First-principles data

QSGW predicts that RbAlO2 (Fd-3m) has a smallest direct gap from quasiparticle self-consistent GW of 8.31 eV.